Simulation summary

CdZnSSe (R3m) | RPBE | G_H 17.85 GPa | VRH-averaged elastic modulus E 47.95 GPa | single-crystal elastic constant C11 82.29 GPa | single-crystal elastic constant C12 38.75 GPa | single-crystal elastic constant C13 32.27 GPa
B3GaN3P (Cm) | MACE-MPA-0+D3(BJ) (machine-learned potential) | G_H 45.60 GPa | VRH-averaged elastic modulus E 115.6 GPa | Hill-averaged Poisson ratio 0.267
AsGaLaZn2 (P4/nmm) | PET-OMat-S (machine-learned potential) | G_H 22.05 GPa | VRH-averaged elastic modulus E 59.63 GPa | single-crystal elastic constant C11 98.31 GPa | single-crystal elastic constant C12 50.15 GPa | single-crystal elastic constant C13 50.87 GPa | single-crystal elastic constant C33 105.0 GPa
Mn2SeTe (C222) | MACE-MPA-0+D3(BJ) (machine-learned potential) (remark: doubtful) | G_H 12.80 GPa | VRH-averaged elastic modulus E 34.68 GPa | Hill-averaged Poisson ratio 0.355 | isotropic aggregate V_P 3.489 km/s | polycrystalline transverse sound velocity 1.655 km/s | θ_D from the mean sound velocity 182.3 K
Ga3AlP2Bi2 (Amm2) | DFT (PBE) (remark: doubtful) | G_H 27.35 GPa | VRH-averaged elastic modulus E 69.60 GPa | Hill-averaged Poisson ratio 0.273 | isotropic aggregate V_P 3.951 km/s | polycrystalline transverse sound velocity 2.210 km/s | θ_D from the mean sound velocity 245.5 K
ordered Ga0.5Al0.5P (P3m1) | PET-OMAD-S (machine-learned potential) | G_H 42.65 GPa | VRH-averaged elastic modulus E 108.5 GPa | single-crystal elastic constant C11 141.4 GPa | single-crystal elastic constant C12 56.02 GPa | single-crystal elastic constant C13 39.11 GPa | single-crystal elastic constant C33 164.9 GPa
Al2Bi3Ga (P3m1) | PET-MAD-S 1.6 (machine-learned potential) | G_H 24.02 GPa | VRH-averaged elastic modulus E 60.95 GPa | single-crystal elastic constant C11 82.00 GPa | single-crystal elastic constant C12 27.76 GPa | single-crystal elastic constant C13 22.14 GPa | single-crystal elastic constant C33 87.05 GPa
Ag5BiInO6 (P312) | MACE-MPA-0 (machine-learned potential) | G_H 17.20 GPa | VRH-averaged elastic modulus E 48.09 GPa | single-crystal elastic constant C11 95.58 GPa | single-crystal elastic constant C12 57.04 GPa | single-crystal elastic constant C13 67.14 GPa | single-crystal elastic constant C33 162.0 GPa